Calculated properties

formula & space group & system & method & remark & result \\
\hline
gamma-tungstic oxide & - & neutral V$_{\mathrm{O}}$ defect (site 2 of 6), 32-atom cell & DFT (r2SCAN) & doubtful: the moment doesn't fit the electron count, so bands are partly filled on this k-mesh & total spin moment m$_s$ of the cell 0.889 μB; max. atomic spin moment m$_s$ 0.183 μB \\
chalcopyrite magnesium silicon nitride & - & neutral V$_{\mathrm{Mg}}$ defect, 32-atom cell & DFT (LDA) & - & total spin moment m$_s$ of the cell 1.986 μB; max. atomic spin moment m$_s$ 0.300 μB \\
MgZn$_2$O$_3$ & R3 & neutral V$_{\mathrm{Mg}}$ defect (site 1 of 2), 24-atom cell & DFT (PBE) & doubtful: the moment doesn't fit the electron count, so bands are partly filled on this k-mesh & total spin moment m$_s$ of the cell 1.84 μB; max. atomic spin moment m$_s$ 0.299 μB \\
La5YO9 & P3m1 & neutral La vacancy (site 2 of 5), 45-atom cell & DFT (PBEsol) & - & total spin moment m$_s$ of the cell 3 μB; max. atomic spin moment m$_s$ 0.241 μB \\
Ga$_3$AlO$_6$ & R3 & neutral V$_{\mathrm{Ga}}$ defect (site 3 of 3), 40-atom cell & DFT (PBEsol) & - & total spin moment m$_s$ of the cell 2.999 μB; max. atomic spin moment m$_s$ 0.379 μB \\
fluorite SrF2 & Fm-3m & neutral Sr vacancy, 24-atom cell & DFT (PBEsol) & - & total spin moment m$_s$ of the cell 2 μB; max. atomic spin moment m$_s$ 0.143 μB \\
Sn$_3$GeO$_8$ & Cmmm & neutral V$_{\mathrm{Sn}}$ defect (site 1 of 2), 24-atom cell & DFT (r2SCAN) & - & total spin moment m$_s$ of the cell 4 μB; max. atomic spin moment m$_s$ 0.607 μB \\
Ni$_3$Zn$_2$O$_8$ & P6$_3$mc & F$_{\mathrm{O}}$ defect (next to 3 Ni), 1 in 16 & DFT (PBE) & doubtful: the moment doesn't fit the electron count, so bands are partly filled on this k-mesh & total spin moment m$_s$ of the cell 2.124 μB; max. atomic spin moment m$_s$ 0.444 μB \\
InAl$_3$O$_6$ & R3 & N$_{\mathrm{O}}$ defect (4-fold site), 8.33% N & DFT (LDA) & - & total spin moment m$_s$ of the cell 1 μB; max. atomic spin moment m$_s$ 0.605 μB \\
MgMnMo2N4 & P-3m1 & C substituting for N (next to 3 Mn and 3 Mo), 6.25% C & hybrid DFT (HSE06) & - & total spin moment m$_s$ of the cell 19 μB; max. atomic spin moment m$_s$ 4.106 μB \\
L12 Fe$_3$Ni & - & neutral B$_{\mathrm{i}}$ defect, 32-atom cell & DFT (PBEsol) & doubtful & total spin moment m$_s$ of the cell 46.03 μB \\
normal spinel dizinc stannate & - & neutral V$_{\mathrm{Sn}}$ defect, 28-atom cell & PBE+D3 & - & total spin moment m$_s$ of the cell 4 μB; max. atomic spin moment m$_s$ 0.732 μB \\
GeSi2N4 & Pm & In substituting for Ge (site 2 of 2), 1 in 4 & DFT (PBE) & doubtful: the moment doesn't fit the electron count, so bands are partly filled on this k-mesh & total spin moment m$_s$ of the cell 0.667 μB; max. atomic spin moment m$_s$ 0.257 μB \\
lead zirconate titanate 50/50 & P4mm & Bi$_{\mathrm{Pb}}$ defect (site 2 of 2), 1 in 8 & DFT (LDA) & doubtful & total spin moment m$_s$ of the cell 0.000 μB; max. atomic spin moment m$_s$ 0.000 μB \\
MgSiP$_2$O$_8$ & Amm2 & neutral V$_{\mathrm{P}}$ defect (site 1 of 2), 24-atom cell & PBEsol+D3 & - & total spin moment m$_s$ of the cell 3 μB; max. atomic spin moment m$_s$ 0.916 μB \\
half-Heusler ScNiSb & - & neutral V$_{\mathrm{Sb}}$ defect, 48-atom cell & r2SCAN+rVV10 & - & total spin moment m$_s$ of the cell 1 μB; max. atomic spin moment m$_s$ 0.053 μB \\
Ti$_2$N$_2$ClBr & R3m & S$_{\mathrm{Cl}}$ defect, 1 in 4 & PBE+D3(BJ) & doubtful & total spin moment m$_s$ of the cell 0.127 μB; max. atomic spin moment m$_s$ 0.025 μB \\
Ge$_5$SiN$_8$ & Pm & Ga$_{\mathrm{Ge}}$ defect (site 1 of 5), 1 in 10 & DFT (LDA) & doubtful & total spin moment m$_s$ of the cell 0.267 μB; max. atomic spin moment m$_s$ 0.161 μB \\
lithium bisulfide & Pmc2$_1$ & Br$_{\mathrm{S}}$ defect (site 1 of 2), 1 in 8 & DFT (PBE) & - & total spin moment m$_s$ of the cell 1 μB; max. atomic spin moment m$_s$ 0.324 μB \\
InGa$_3$TeSe$_3$ & P3m1 & Pb$_{\mathrm{In}}$ defect, 1 in 4 & PBE+D3(BJ) & doubtful: the moment doesn't fit the electron count, so bands are partly filled on this k-mesh & total spin moment m$_s$ of the cell 0.556 μB; max. atomic spin moment m$_s$ 0.084 μB \\
Ba2ZrTiO6 & Fm-3m & neutral Ba vacancy, 40-atom cell & DFT (r2SCAN) & doubtful: the moment doesn't fit the electron count, so bands are partly filled on this k-mesh & total spin moment m$_s$ of the cell 0.667 μB; max. atomic spin moment m$_s$ 0.035 μB \\
Ga$_3$Al$_3$As$_5$Sb & P3m1 & neutral V$_{\mathrm{As}}$ defect (site 2 of 5), 48-atom cell & DFT (PBEsol) & doubtful & total spin moment m$_s$ of the cell 0.333 μB; max. atomic spin moment m$_s$ 0.022 μB \\
TaNbO$_5$ & P2/m & N$_{\mathrm{O}}$ defect (site 6 of 6), 10% N & DFT (r2SCAN) & - & total spin moment m$_s$ of the cell 1 μB; max. atomic spin moment m$_s$ 0.285 μB \\
In2AlP2As & Imm2 & neutral As vacancy, 30-atom cell & DFT (r2SCAN) & doubtful & total spin moment m$_s$ of the cell 0.332 μB; max. atomic spin moment m$_s$ 0.053 μB \\
titanium cobalt antimonide & R3m & Te$_{\mathrm{Sb}}$ defect, under -2% of biaxial strain in the (111) plane (on the ordered crystal's own axes), 1 in 8 & DFT (PBEsol) & doubtful & total spin moment m$_s$ of the cell 0.441 μB; max. atomic spin moment m$_s$ 0.047 μB \\
lanthanum aluminum oxide & Imma & Ce$_{\mathrm{La}}$ defect, 25% Ce & DFT (PBEsol) & - & total spin moment m$_s$ of the cell 1 μB; max. atomic spin moment m$_s$ 0.976 μB \\
BiSbTe$_3$ & R3m & neutral V$_{\mathrm{Bi}}$ defect, 35-atom cell & DFT (LDA) & doubtful & total spin moment m$_s$ of the cell 0.000 μB; max. atomic spin moment m$_s$ 0.000 μB \\
Mg$_6$S$_4$SeTe & P3m1 & Cl$_{\mathrm{S}}$ defect (site 2 of 4), 1 in 16 & hybrid DFT (HSE06) & doubtful: a missing or small moment may come from starting with too little spin, or none & total spin moment m$_s$ of the cell 0.000 μB; max. atomic spin moment m$_s$ 0.000 μB \\
InGa$_3$Al$_2$As$_6$ & P3m1 & neutral V$_{\mathrm{As}}$ defect (site 4 of 6), 36-atom cell & DFT (PBE) & doubtful & total spin moment m$_s$ of the cell 0.324 μB; max. atomic spin moment m$_s$ 0.020 μB \\
trizirconium tetranitride & I4$_1$/amd & neutral V$_{\mathrm{Zr}}$ defect (6-fold site), 28-atom cell & DFT (LDA) & - & total spin moment m$_s$ of the cell 2.01 μB; max. atomic spin moment m$_s$ 0.356 μB \\
Sc$_5$AlN$_6$ & P2/m & neutral V$_{\mathrm{Sc}}$ defect (site 2 of 3), 24-atom cell & DFT (PBEsol) & doubtful: the moment doesn't fit the electron count, so bands are partly filled on this k-mesh & total spin moment m$_s$ of the cell 0.585 μB; max. atomic spin moment m$_s$ 0.157 μB \\
ZrO2 & C2/m & Y substituting for Zr (site 2 of 2), 25% Y & DFT (PBEsol) & - & total spin moment m$_s$ of the cell 1 μB; max. atomic spin moment m$_s$ 0.162 μB \\